When SrCaSn2O6 (#225) is calculated with PBEsol, the volume is 13.2 Å³ per atom.